Calculated properties

Within r2SCAN, a Zn atom (bonded to 4 O; 3.51 Å from the defect) at an O vacancy holding one H (charge -1; as H on metal; the missing O was bonded to 1 In and 3 Zn; nearest metals Zn at 1.5 Å, Zn at 1.9 Å, In at 2.2 Å, Zn at 2.7 Å and Zn at 2.9 Å) in amorphous indium zinc oxide with an atomic In:Zn ratio of 1:3 (remark: such values missed their lab check; a learned potential made the glass; it may ionize in a larger cell; metals trap two of the electrons, and in HSE06 such forms are almost never as stable as charge +1) is found to have an electric quadrupole interaction constant C_Q(⁶⁷Zn) of 18.3 MHz and an asymmetry ηQ of the quadrupole coupling tensor of 0.60.
Within HISS, nitrogen on the oxygen site with added hydrogen near the interface of a-HfO2 on a-InGa3Zn2O8 (0.6 Å into the amorphous InGa3Zn2O8 from interface 1) (remark: one site in one model; includes a wider rearrangement of the stack; an unsure charge correction; the passivant doesn't stay bonded at the defect; not checked against measurements) is found to have a ΔE of the passivation reaction with H2 molecules as reference, EF = midgap of a-InGa3Zn2O8 (ΔE < 0 exothermic) of -1.92 eV.
Within HSE06, a tantalum–silicon defect pair (TaHf–SiHf) in polar orthorhombic HfO2 (No. 29) (charge -2, spin 1/2, about C1 symmetry, nucleus: Hf with 7 O at 2.01 to 2.38 Å, 3.36 Å from the atom with the most spin) (remark: the electron may be partly the host's own) is found to have a local spin population from Voronoi analysis of 0.004 electrons and a Nd↑ − Nd↓ in the atom's PAW sphere of 0.004 electrons.
Within r²SCAN+rVV10, γ-InSe (R3m) with Si on 3.12% of the In sites (5.3×10²⁰ cm⁻³) (bulk layered crystal, periodic array of neutral dopants, site beside 3 Se and 1 In (in its layer's upper half, along z), at the undoped r2SCAN+rVV10 lattice, a competing form, moved to the site beside 3 Se and 1 In (in its layer's lower half, along z), site symmetry 3m) (remark: not checked against measurements) is found to have an excess energy over the preferred structure with the dopant on a site of 3m symmetry of 0.02 eV, a mean NN distance dNN of Si of 2.425 Å, a minimum nearest-neighbour distance of Si of 2.345 Å, a maximum Si–ligand bond length of 2.664 Å and an off-centre displacement of silicon of 0.02 Å.
An ordered alloy with Si on 1 of 8 N sites in AlN (P63mc) (wurtzite structure, neutral Al8N7Si cell of symmetry P3m1, in tension along [0001], other stresses relaxed) was studied in PBEsol (remark: may be of another magnetic state), where its tensile stress (true) at 10.9% extension equals 24.8 GPa.
Within ωB97X-D3(BJ), gaseous MgCl(NEtMe)⁻ (doublet, anion of: chloro(ethylmethylamido)magnesium) is found to have a Mg partial atomic charge (Hirshfeld) of 0.06 e, a Cl partial atomic charge (Hirshfeld) of -0.50 e, a q_Hirshfeld(NEtMe) of -0.56 e, a Hirshfeld spin population on the Mg atom of 0.86, a Hirshfeld spin population on the Cl atom of 0.05 and an integrated Hirshfeld spin density on the ethylmethylamido ligand of 0.09.
the germanium (111) surface, fully chlorine-terminated with one Cl per top Ge atom, after adsorbing 6.4 Cl per nm² (1.25 nm² cell) was studied in r²SCAN+rVV10 (remark: a rebuilt layer, which a real surface needn't reach; from a provisional projection), where its Cl-Ge ICOHP (avg.), added Cl attached to 1 Ge equals -6.50 eV and its ICOBI-derived mean bond order of Cl–Ge bonds formed by added Cl having 1 Ge in the first coordination shell equals 0.90.
Within r²SCAN+rVV10, OH on S's site in free-standing monolayer PdS2 (pentagonal) (remark: a lower bound, as the guest's own compounds aren't counted; not checked against measurements) is found to have an E_f (q = 0), S-rich, μ_O from O2 gas and μ_H from H2 gas of -0.36 eV and an E_f (q = 0), Pd-rich, μ_O from O2 gas and μ_H from H2 gas of -0.68 eV.
The band of the antisymmetric deformation of CH3 bonded to three Ru (the higher in wavenumber of 2 such; one mode per cell) at the reacting site after the step AlMe3 → AlMe2* + Me* on Ru(0001), with a quarter layer of O in hcp hollows (2×2) (1.0 nm² cell) was studied in rev-vdW-DF2 (remark: not checked against measurements; the product may have lower forms), where its IR intensity per cell with the field normal to the surface equals 0.2 km/mol.
Ca-substituted polar orthorhombic Hf0.5Zr0.5O2 with Ca on 6.25% of cation sites and 3.12% of the O sites vacant to compensate it ((001) film at +2% biaxial strain, one quasi-random Hf15Zr15Ca2O62 cell, uniform polarization reversal with the polar and spacer layers swapping roles) was studied in r2SCAN (remark: the same calculation in r2SCAN+rVV10 missed its lab check; real films switch at far lower fields), where its intrinsic coercive field from the maximum slope of the switching path, forward equals 11.6 MV/cm and its backward-switching intrinsic Ec, from the steepest gradient of the energy–polarization path equals 12.9 MV/cm.
copper diffusion along the coincidence-site-lattice interface between iridium (111) and titanium-terminated TiN(111) (matched at 16:13 surface cells, rotated by 13.9°, TiN strained by 0.8% and 0.8%) was studied in PBEsol (remark: the same calculation in r2SCAN missed its lab check; an idealized interface; metastable, as the host can rebuild around the defect), where its energy of the segregated solute minus that at its most stable site in bulk Ir equals -0.25 eV.
Within r²SCAN+rVV10 on r²SCAN geometries, cleavage on the (111) plane of SrTiO3 (Pm-3m) (cubic perovskite structure, a cut that shares one atomic plane's atoms between the two sides, with O outermost on one side and Sr and O on the other) (remark: not checked against measurements; in r2SCAN the structure is unstable, or nearly so, even before it's strained; this cut was chosen for its relaxed work, and a flat one may break fewer bonds) is found to have a critical stress σc for rigid cleavage, estimated at the r²SCAN peak-stress opening of 36.7 GPa.
The etch step (*O)SiF3 + HF(g) + HF(g) → *OH + HF(g) + SiF4(g) (HF breaking the last Si-O back bond, with a second HF as the proton's relay; once the site has reacted with 2 HF) on α-quartz SiO2 (10-10) slab, vicinal silanol coverage 7.6 nm⁻² (1.31 nm² cell) was studied in r²SCAN+rVV10, where its outward dipole difference per cell, μ_final − μ_initial, between the surfaces after and before the step, with any gaseous product desorbed equals 0.03 e Å.
An O atom (bonded to 3 In; 3.07 Å from the defect) at an O vacancy holding one H (charge -1; as H on metal; the missing O was bonded to 3 In; nearest metals In at 1.8 Å, In at 2.2 Å, In at 2.2 Å, In at 2.9 Å and In at 3.6 Å) in amorphous In-Ga-Zn-O (In:Ga:Zn = 10:1:1) was studied in r2SCAN (remark: not checked against measurements; a learned potential made the glass; it may ionize in a larger cell; metals trap two of the electrons, and in HSE06 such forms are almost never as stable as charge +1; without the cell's charged background, about 0.2 eV higher per unit of positive charge; with the core hole its sign may differ), where its O 1s binding energy shift without final-state effects, relative to the O average in the defect-free film equals -0.19 eV and its defect-induced initial-state shift in the O 1s binding energy of the same atom equals 0.03 eV.
vapor-phase GeH2 insertion into a bond of HfF4 producing Hf(GeH2F)F3 was studied in collision-limit rate theory on ωB97M-V//ωB97X-D3(BJ) (remark: this method missed its lab check on rates; no saddle was found, and the real rate may be far lower; may be far slower at low pressure; the bond is only partly broken in the product), where its common logarithm of an upper bound on the second-order rate coefficient in cm³ molecule⁻¹ s⁻¹ at 100 °C in the infinite-pressure limit equals -9.5, its common logarithm of an upper bound on the second-order rate coefficient in cm³ molecule⁻¹ s⁻¹ at 200 °C in the infinite-pressure limit equals -9.5, its common logarithm of an upper bound on the second-order rate coefficient in cm³ molecule⁻¹ s⁻¹ at 300 °C in the infinite-pressure limit equals -9.5 and its common logarithm of an upper bound on the second-order rate coefficient in cm³ molecule⁻¹ s⁻¹ at 400 °C in the infinite-pressure limit equals -9.5.
A Si dangling bond (backed by three Si, a centre of the Pb family) near the interface of SiO2 on Si(001) (model 2) (1.1 Å into the Si from interface 1, total charge 0, reaction: Si-H → bare Si + H in a nearby bond) was studied in RPBE (remark: one path at one site in one model; the same calculation in HSE06 missed its lab check), where its forward reaction barrier equals 2.43 eV, its backward barrier equals 0.61 eV and its energy of the final state relative to the initial state equals 1.82 eV.
The removal of one surface atom as SiCl3(g) on initially bare 4H-SiC(11-20) after adsorption of 14.9 HCl per nm² (1.07 nm² cell) was studied in HSE06//r²SCAN+rVV10 (remark: not checked against measurements; a rebuilt layer, which a real surface needn't reach; an upper bound), where its E_removal (easiest site found, any ligands from the surface) equals 2.59 eV.
the unimolecular decomposition of the isolated, weakly bound Cr(CO)5(N2)⁻ complex to Cr(CO)5⁻ and N2 was studied in ωB97M-V//ωB97X-D3(BJ) (remark: not checked against measurements), where its D(0 K) equals 0.04 eV.
The ligand transfer F* + BCl3 → Cl* + BFCl2, which hands Cl to a top Ca atom (originally bonded to 7 F) on CaF2(111) (1.52 nm² cell) was studied in rev-vdW-DF2//r²SCAN+rVV10 (remark: not checked against measurements), where its energy of the lowest-energy bound state located relative to the separated reactants equals -1.71 eV and its ΔE (most strongly bound state found → separated products) equals 1.05 eV.
Within harmonic transition-state theory on optB88-vdW//rev-vdW-DF2, the reaction N2H4* → 2 NH2* on Mo(321) precovered with 10.8 F per nm² (1.11 nm² cell) (remark: the same calculation in rev-vdW-DF2 missed its lab check on clean surfaces' barriers; the layer rearranges into a higher form than its reference, and a lower one may exist) is found to have a base-10 logarithm of the forward reaction rate constant in s⁻¹ at 200 °C of 6.4, a base-10 logarithm of the forward reaction rate constant in s⁻¹ at 300 °C of 7.6 and a base-10 logarithm of the forward reaction rate constant in s⁻¹ at 400 °C of 8.5.
Within r2SCAN, Mo migration by the vacancy mechanism in Nb4N3 (I4/mmm) (on Nb's site, paired with a vacancy of Nb) (remark: this method missed its lab check) is found to have an activation energy of diffusion at a fixed vacancy concentration of 3.53 eV.
gaseous i-C3F7CN (name: heptafluoroisobutyronitrile) was studied in binary-encounter-Bethe (BEB) theory on G0W0 levels//ωB97X-D3(BJ) (remark: not checked against measurements), where its energy of the electron-impact ionisation cross-section maximum equals 114 eV.
Within HISS, amorphous gallium zinc oxide (Ga:Zn = 1:5 in atomic ratio) with interstitial oxygen (at a site where it rests at charge 0 as a peroxide ion, with O bonded to Zn at 2.02 Å, Zn at 2.03 Å, Zn at 2.10 Å, and O bonded to Zn at 1.96 Å, Zn at 2.16 Å) (remark: a learned potential made the glass; not checked against measurements, and a related check on crystals missed; a single hole may be bound too weakly; one site in one model; includes a lasting rearrangement of the glass) is found to have a (0/-) CTL below the CBM of 0.66 eV and a (0/-) CTL above the VBM of 2.71 eV.
Within r2SCAN, arsenic at the coincidence-lattice interface between the (001) faces of Mo and TiN (one solute atom per 0.79 nm², matched at 8:9 surface cells, rotated by 45°, TiN strained by -0.7% and -0.7%) (remark: this method missed its lab check; an idealized interface, with no sites tried inside the TiN) is found to have a Δ(2γ_int) per solute atom in the Rice-Wang model, solute on the TiN fracture surface (negative = embrittling) of 1.80 eV and an areal change in work of separation caused by the solute (negative if embrittling), solute on the TiN fracture surface of 0.36 J/m2.
An F atom (in F4Mo; bonded to Mo; F-Mo 1.91 Å) of reacted MoF6 (split into F4MoO (with O from the slab, on O and Ti) and 2 × F (on Ti)) on clean rutile TiO2(110) surface (coverage 0.87 per nm²) was studied in PBEsol ΔSCF on r²SCAN+rVV10 geometries (remark: not checked against measurements; other products may be lower), where its F 1s binding energy shift relative to F bonded to Mo in gas-phase MoF6 equals -4.10 eV.
An O atom (bonded to 1 In and 3 Ga; to 3 Ga without the defect; 3.11 Å from the defect) at interstitial H (charge -1; as a hydroxyl; nearest metals Ga at 2.5 Å, Ga at 2.5 Å, Ga at 2.5 Å, Ga at 2.6 Å and In at 2.8 Å) in amorphous indium gallium oxide with an atomic In:Ga ratio of 1:2 was studied in r2SCAN (remark: such values missed their lab check; a learned potential made the glass; metals trap two of the electrons, and in HSE06 such forms are almost never as stable as charge +1; includes a lasting rearrangement of the glass), where its nuclear quadrupole coupling constant C_Q of ¹⁷O equals -2.47 MHz and its asymmetry ηQ of the quadrupole coupling tensor equals 0.88.
Within DD-r²SCAN, a ruthenium substitutional on indium (RuIn) in bixbyite In2O3 (on the In site with 6 O neighbours at a mean 2.18 Å, net spin 3 μB at charge +2 and 2 μB at charge +1) (remark: such values missed their lab check) is found to have a Franck–Condon shift dFC in charge state +2, from the geometry of charge state +1 of 0.76 eV, a Huang–Rhys factor on the q = +2 potential energy surface, starting from the q = +1 structure of 15, an effective phonon energy ħΩ in charge state +2, along the +2/+1 configuration coordinate of 46 meV, a Franck–Condon shift dFC in charge state +1, from the geometry of charge state +2 of 0.76 eV, a Huang–Rhys factor on the q = +1 potential energy surface, starting from the q = +2 structure of 15 and an effective phonon energy ħΩ in charge state +1, along the +2/+1 configuration coordinate of 45 meV.
Within optB88-vdW//rev-vdW-DF2, SiH3CH3* dissociation to SiH2CH3* + H* on the (110) face of Si-terminated Mo3Si carrying 3.7 N(CH3)2 per nm² (1.35 nm² cell) (remark: not checked against measurements; the layer rearranges into a higher form than its reference, and a lower one may exist; the search may have missed a lower arrangement of the layer) is found to have an energy change of the surface reaction, each species adsorbed on its own of 0.14 eV.
C on Si's site with added F near the interface of nitrided SiO2 on the polar faces of 4H-SiC (3.2 Å into the 4H-SiC from interface 1, the Si face, (0001), of 4H-SiC against nitrided SiO2) was studied in HSE06 (remark: one site in one model; this method missed its lab check), where its A_iso(C-13) at the site of maximum spin density, q = 0 equals 132.8 MHz.
A gold–aluminum defect pair (AuSi–AlSi) in diamond cubic Si (in its lowest form at each charge) was studied in HSE06, where its hydrostatic strain-induced shift in formation energy for charge state q = -1 at ΔV/V = -1.5%, with EF at the valence band maximum equals 64 meV, its hydrostatic strain-induced shift in formation energy for charge state q = -1 at ΔV/V = +1.5%, with EF at the valence band maximum equals -66 meV, its strain-induced change in formation energy of the defect in charge state -1 with the Fermi level at the valence band maximum, most favourable orientation, (001) biaxial strain of -2% equals -148 meV, its strain-induced change in formation energy of the defect in charge state -1 with the Fermi level at the valence band maximum, most favourable orientation, (001) biaxial strain of +2% equals -401 meV, its formation energy at -1% strain under [110] uniaxial stress relative to the unstrained crystal, charge state -1, energetically most favourable orientation, Fermi level at the valence band maximum equals -117 meV and its formation energy at +1% strain under [110] uniaxial stress relative to the unstrained crystal, charge state -1, energetically most favourable orientation, Fermi level at the valence band maximum equals -163 meV.
Within RPBE on rescaled r²SCAN geometries, the Si-O pair (Si on Al's site and O off-centre on a vacant Ni site) in NiAl (Pm-3m) (CsCl type structure, 108-site supercell, 3.29 Å apart, on lattice sites 2.48 Å apart, sharing no host neighbours, O beside 4 Al and 1 Ni) (remark: not checked against measurements; may include binding to the vacancy beside O) is found to have an Eb (positive if bound) of -0.011 eV.
Within PBEsol, a 4-atom Re cluster on Ti(0001) (lowest heaped or upright form) (remark: the program warned about an electronic state; the slab's magnetism may be an artefact) is found to have a shortest Re-Re bond length in the cluster of 2.37 Å, a minimum distance to surface Ti atoms of 2.41 Å, a Hirshfeld net spin population N↑ − N↓ of the cluster of 0.0 Bohr magnetons and an adhesion energy of the cluster to the support, without cluster relaxation energy (positive = attractive) of 16.54 eV.